DFT results

compound, symmetry, case, functional, result, experimental value
B2 ruthenium aluminide, -, +1.5% biaxial strain parallel to (110), vdW-DF3-opt2, DOS within ~0.2 eV of EF 0.819 states/eV per atom; average electron speed at the Fermi level 5.405 10⁵ m/s; energy difference ΔE with respect to the unstrained lattice 7.329 meV/atom; average in-plane stress (tensile positive) 5.684 GPa, -
nickel carbodiimide, R-3m, -4.5% biaxial strain parallel to (0001), LDA, maximum spin magnetic moment on a single atom 1.018 Bohr magnetons, -
ordered PbCdS1.5Se0.5, R-3m, -, r²SCAN, cell volume per atom 23.9 Å^3/atom, -
CrNb3C4, Pm-3m, +1% biaxial strain parallel to (001), MS1, DOS within ~0.2 eV of EF 0.289 states/eV per atom; spin polarization near EF -6.12 %; maximum spin magnetic moment on a single atom 2.401 Bohr magnetons; energy difference ΔE with respect to the unstrained lattice 4.626 meV/atom; average in-plane stress (tensile positive) 6.942 GPa, -
ordered In0.75Ga0.25Te, Cmcm, -, HISS, electron effective mass 0.50 m0, -
InB5P4As2, P3m1, -, MS0, DOS within ~0.4 eV of EF 0.131 states/eV per atom, -
rhombohedral boron nitride, -, -1% biaxial strain parallel to (0001), r2SCAN+rVV10, a 2.477 Å; unit-cell parameter c 9.673 Å; calculated density 2.405 g/cc; mean nearest-neighbour distance 1.430 Å; smallest first-neighbour distance of boron 1.430 Å; d_max from B to its first coordination shell 1.430 Å, "unstrained BN (r-BN, R3m): a = 2.504, c = 10 Å (298 K, X-ray structural analysis); unstrained BN (rhombohedral, R3m): density 2.25 g/cm³"
CdPb2Se2Te, P-3m1, -, r²SCAN, cell volume per atom 28.8 Å^3/atom, -
GaCuMg4, I422, -, PET-OMat-S (machine-learned potential), softest optical mode frequency at q = 0 (negative if unstable) 118.0 cm^-1, -
calcium oxide, -, -, LDA, static k value 14.7, static permittivity 11.8 (NaCl type)
zinc aluminate, Cmcm, -, LMBJ, calculated band gap 5.53 eV, -
Sn2ZnPb2S5, R-3m, -, GGA-PBEsol, cell volume per atom 22.8 Å^3/atom, -
GaAl2B2P5, Cm, uniaxially strained by +1.5% along [010], GGA-PBEsol, energy difference ΔE with respect to the unstrained lattice 1.957 meV/atom; applied uniaxial stress (σ > 0 for tension) 2.519 GPa, -
WNbSe3Te, P3m1, -, optB88-vdW, ΔEf -0.54 eV per atom, -
RhAgIr2Ba2B4, C222, -, PET-OMat-S (machine-learned potential), bulk elastic modulus 88 GPa, -
InNiPdAl, F-43m, -, HSE, softest optical mode frequency at q = 0 (negative if unstable) 116.2 cm^-1, -